{"compound": "Cu3O2(BO3)", "space_group": "P21/c", "method": "HSE06", "calculated minimum direct band gap [eV]": 1.14}
{"compound": "MnCa2Br6", "space_group": "P-31m", "method": "r2SCAN+U+rVV10", "calculated minimum direct band gap [eV]": 4.35}
{"compound": "C11H12F6", "space_group": "P-1", "method": "HSE06", "calculated minimum direct band gap [eV]": 4.89, "calculated E_g (with SOC) [eV]": 4.75}
{"compound": "Ca2Fe(PO4)2·2H2O", "space_group": "P-1", "method": "HSE06", "calculated minimum direct band gap [eV]": 4.26}
{"compound": "C10H15AuClOP", "space_group": "P-1", "method": "HSE06", "calculated minimum direct band gap [eV]": 4.68, "calculated E_g (with SOC) [eV]": 4.52, "calculated direct gap E_g,dir with spin-orbit coupling included [eV]": 4.60}
{"compound": "Cr2ZnSe4", "space_group": "Fd-3m", "method": "HSE06", "calculated minimum direct band gap [eV]": 1.36, "observed": "optical gap = 1.28 eV (spinel, optical measurement)"}
{"compound": "ZnCuNaF6", "space_group": "P-31c", "method": "HSE06", "calculated minimum direct band gap [eV]": 3.84}
{"compound": "AuGaS2", "space_group": "I-42d", "method": "HSE06", "calculated minimum direct band gap [eV]": 1.01, "calculated E_g (with SOC) [eV]": 0.89, "calculated direct gap E_g,dir with spin-orbit coupling included [eV]": 0.89}
{"compound": "SrNbP2O8", "space_group": "C2/m", "method": "HSE06", "calculated minimum direct band gap [eV]": 2.41}
{"compound": "CoLi8O5F", "space_group": "P1", "method": "HSE06", "calculated minimum direct band gap [eV]": 3.39}
{"compound": "Lu3FrF10", "space_group": "P3m1", "method": "HSE06", "calculated minimum direct band gap [eV]": 8.90, "calculated E_g (with SOC) [eV]": 8.63, "calculated direct gap E_g,dir with spin-orbit coupling included [eV]": 8.73}
{"compound": "C12H16O5", "space_group": "P-1", "method": "HSE06", "calculated minimum direct band gap [eV]": 5.29, "calculated E_g (with SOC) [eV]": 5.27}
{"compound": "Cd2SrRb3Cl9", "space_group": "P-3m1", "method": "HSE06", "calculated minimum direct band gap [eV]": 4.67, "calculated E_g (with SOC) [eV]": 4.64}
{"compound": "berlinite (AlPO4)", "method": "GW (G0W0@r2SCAN)", "calculated minimum direct band gap [eV]": 9.79, "quasiparticle weight at the valence band maximum": 0.82, "quasiparticle weight at the conduction band minimum": 0.88}
{"compound": "IrBaKH6", "space_group": "F-43m", "method": "HSE06", "calculated minimum direct band gap [eV]": 4.48, "calculated E_g (with SOC) [eV]": 3.99, "calculated direct gap E_g,dir with spin-orbit coupling included [eV]": 4.13}
{"compound": "LuNaP2Se6", "space_group": "P-31c", "method": "HSE06", "calculated minimum direct band gap [eV]": 3.09, "calculated E_g (with SOC) [eV]": 3.04}
{"compound": "MoAlBa2O6", "space_group": "I4/mmm", "method": "HSE06", "calculated minimum direct band gap [eV]": 1.39}
{"compound": "FeNaK3Cl6", "space_group": "C2/m", "method": "HSE06", "calculated minimum direct band gap [eV]": 3.88}
{"compound": "Pb2As3O6Cl", "space_group": "Pnma", "method": "HSE06", "calculated minimum direct band gap [eV]": 4.60, "calculated E_g (with SOC) [eV]": 4.25, "calculated direct gap E_g,dir with spin-orbit coupling included [eV]": 4.28}
{"compound": "IrPb2Tl2O6", "space_group": "P-1", "method": "HSE06", "calculated minimum direct band gap [eV]": 0.68}
{"compound": "Na2MgScF7", "space_group": "Imma", "method": "HSE06", "calculated minimum direct band gap [eV]": 8.79, "calculated E_g (with SOC) [eV]": 8.66}
{"compound": "C3HF6KO4S2", "space_group": "C2/c", "method": "HSE06", "calculated minimum direct band gap [eV]": 6.65, "calculated E_g (with SOC) [eV]": 6.58}
{"compound": "Tl3LaNd2Te6", "space_group": "C2/m", "method": "HSE06", "remark": "4f levels left out", "calculated minimum direct band gap [eV]": 1.93, "calculated E_g (with SOC) [eV]": 0.97, "calculated direct gap E_g,dir with spin-orbit coupling included [eV]": 1.77}
{"compound": "C8H12FN7O3", "space_group": "P-1", "method": "HSE06", "calculated minimum direct band gap [eV]": 4.14, "calculated E_g (with SOC) [eV]": 4.08}